According to r²SCAN+rVV10, monoclinic Pt$_4$SbTe$_3$ in Pm, #6 has a current spin polarization P (majority minus minority) of 0.0 %, a root-mean-square band velocity at E$_F$ of 7.49 10⁵ m/s, a smallest unscreened plasma frequency for any polarisation direction of 4.46 eV, a ρλ of 13.6 10⁻¹⁶ Ω m², a best-axis ρλ product of 10.2 10⁻¹⁶ Ω m² and a resistivity–mean free path product along the least favorable axis of 17.9 10⁻¹⁶ Ω m².
According to r²SCAN+rVV10, orthorhombic PdCaSb in Pnma, #62 has a current spin polarization P (majority minus minority) of 0.0 %, a root-mean-square band velocity at E$_F$ of 5.28 10⁵ m/s, a smallest unscreened plasma frequency for any polarisation direction of 3.09 eV, a ρλ of 18.7 10⁻¹⁶ Ω m², a best-axis ρλ product of 12.1 10⁻¹⁶ Ω m² and a resistivity–mean free path product along the least favorable axis of 27.2 10⁻¹⁶ Ω m².